Simulation summary

[HSE06-D3(BJ)//r2SCAN+rVV10] clean Si(001)-2×1, reaction GeH4(g) → GeH3* + H* (dissociative adsorption) at the two atoms of one dimer (bare Si and bare Si), 2.36 nm² cell (remark: r2SCAN+rVV10 missed its lab check on barriers): activation energy from the adsorbed state = 0.33 eV, ETS relative to separated reactants = -0.21 eV, barrier for the reverse reaction = 2.20 eV
[optB88-vdW//r2SCAN+rVV10] methylated a-SiO2 (SiOCH model) with 2.8 Si-CH3 and 1.4 OH per nm², reaction OH* + BuCCH → C6H9* + H2O (BuCCH = 1-hexyne), in-plane cell area 1.45 nm² (remark: r2SCAN+rVV10 missed its lab check on barriers; one patch of a glass that a learned potential made; the slab may have a lower form): activation barrier from the adsorbed state = 2.38 eV, ETS relative to the separated reactants = 1.40 eV